| Crystal | Symmetry | lab value | Functional | Remark | Result |
|---|---|---|---|---|---|
| Mn | #225 | Mn (A12, I-43m): transverse speed of sound 3280 m/s; Mn (cubic): Poisson's ratio 0.24; Mn (phase not stated): Debye temperature 410 K (low temperature limit); Mn (α, I-43m): longitudinal speed of sound 5560 m/s (293 K) | PBE+rVV10L | doubtful | elastic constant C44 174.6 GPa; Poisson's ratio (Hill average) 0.308; longitudinal speed of sound in a polycrystal 7.332 km/s; transverse speed of sound in a polycrystal 3.865 km/s; elastic Debye temperature 585.8 K |
| WMo7N8 | P-6m2 | - | DFT-PBEsol | - | elastic constant C44 242.2 GPa |